Simulation summary

formula & theory & calculated band-gap energy [eV] & measured \\
\hline
B2 caesium chloride & revTPSS & 5.5 & band gap = 8.3 eV \\